{"compound": "L10 MnPd", "method": "r²SCAN", "mean atoms-in-molecules (AIM) basin volume for Mn [Å^3]": 11.5, "mean atoms-in-molecules (AIM) basin volume for Pd [Å^3]": 17.9}
{"compound": "CoRhTe4", "space_group": "P2/m, No. 10", "method": "r2SCAN+rVV10", "(ρλ)_max (worst transport axis) [×10⁻¹⁶ Ω m²]": 27.7}
{"compound": "Mg3TiIr2", "space_group": "Fd-3m, No. 227", "method": "r²SCAN", "atomic volume [Å^3/atom]": 17.5}
{"compound": "Cs2SiF6", "space_group": "Fm-3m", "method": "r²SCAN", "closest Si–F contact distance [Å]": 1.70, "closest Cs–F contact distance [Å]": 3.18}